Compound; Symmetry; System; Method; Remark; Result
WMoO₆; R3m, rhombohedral; -; HSE06; -; lowest zone-center optical phonon frequency (negative if imaginary) 27.60 cm-1
HfTaNb₂Ge₂; I4mm, tetragonal; -; PBEsol; -; "elastic stiffness coefficient c33 347.8 GPa; elastic stiffness coefficient c44 53.32 GPa; Poisson's ratio (Voigt–Reuss–Hill average) 0.344"
Al5P4Sb; R3m; -; r2SCAN; -; calculated energy band gap 0.2 eV
TiWInC; P-6m2; -; PET-OMAD-S (machine-learned potential); -; volume 14 Å^3/atom
Au₄H₄SeS₃; Cm, monoclinic; -; rVV10; -; "direction-averaged hole mass mh (harmonic mean) 0.389 m0; arithmetic mean of the Voigt and Reuss shear moduli 5.25 GPa; VRH-averaged elastic modulus E 14.64 GPa; maximum phonon frequency at Γ (simulation cell) 2417 cm-1; Poisson's ratio (Voigt–Reuss–Hill average) 0.394"
HfTa₂CN₂; I4mm, tetragonal; -; HSE12s+SOC; -; calculated energy band gap 0.0 eV
Cs2SeSO5; P1; -; LDA; doubtful: it includes the strain energy of another functional's geometry; formation energy from the elements -1.7 eV atom⁻¹
cobalt cyanamide (CoCN₂); P6₃/mmc, hexagonal; -1% (0001) biaxial strain; r2SCAN; -; lowest zone-center optical phonon frequency (negative if imaginary) 78.53 cm-1